DFT results

According to PBE, Ga₂AlPAs₂ (Imm2) has a vL (polycrystal) of 5.445 km s⁻¹, an aggregate shear-wave velocity VS of 3.193 km s⁻¹ and a Debye temperature from elastic wave velocities of 372.2 K.